Simulation summary

Compound  Case  Functional  Remark  Result
Co(0001) (clean surface)  Br atom (in BrSi; bonded to Si) of reacted SiBr4 (split into BrSi (on Co) and 3 × Br (on Co)), surface concentration Γ = 1.19 nm⁻²  r²SCAN+rVV10  other products may be lower  Br–Si bond length 2.20 Å; height relative to the topmost heavy atom of the surface before adsorption 3.9 Å
hydroxylated (-111) surface of monoclinic HfO2 with 2.3 terminal and 2.3 bridging OH groups per nm²  Br atom (bonded to Si, and to 2 Hf of the surface) of intact adsorbed SiBr4, surface concentration Γ = 0.76 nm⁻²  r²SCAN+rVV10  partly dissociated, with a bond stretched by over 18%; at best metastable, as a reacted form is lower  Br–Si bond length 2.62 Å; distance from Br to the nearest surface Hf atom 2.81 Å; maximum bond length r_max(Br–Hf_surf) 3.34 Å; height relative to the topmost heavy atom of the surface before adsorption 0.5 Å